DFT results

PBEsol run on Ba3NaP (P6_3/mmc) finished: density of states within about 0.4 eV of the Fermi level = 1.115 states/eV per atom
r2SCAN+SOC run on CGaZr2 (R3m), In incorporated on the Ga sublattice, 1 in every 7 substituted finished: substitution energy = 0.11 eV
r²SCAN run on CrF5SZn (P1), Ga incorporated on the Zn sublattice (4-fold site), 1 in every 4 substituted (remark: doubtful: the run may have ended in a false, metastable or unconverged electronic or spin state) finished: net spin moment of the cell = 13 μB
PBEsol run on B6Nb2Y, (10-10) slab, approximately 14 Å in thickness, {11-20}-oriented in the parent hexagonal frame, tantalum in place of the outermost niobium finished: density of states within about 0.2 eV of the Fermi level = 0.232 states/eV per atom
MS-PBEl run on RbNaAgSb (P21/m), neutral Ag-on-Sb antisite, 32-atom cell (remark: doubtful) finished: calculated widest gap near the Fermi level = 0.372 eV
SevenNet-l3i5 (machine-learned potential) run on Ga3MgNi4 (R-3m) finished: bulk modulus = 137 GPa
r²SCAN run on Hf2TiTaN (P4/mmm), Nb substituting for Hf, 1 in 12 finished: density of states within about 0.4 eV of the Fermi level = 0.647 states/eV per atom
PBEsol run on MgO6Sc2Sn (R3), Ag incorporated on the Mg sublattice, 1 in every 4 substituted finished: substitution energy = 6.49 eV